Computed values

Calculations on ordered Sn0.5Ge0.5Se2 [P-3m1] with DFT-LDA yield a D(E) averaged from about 0.2 eV below to about 0.2 eV above E_F of 0.195 states/eV per atom.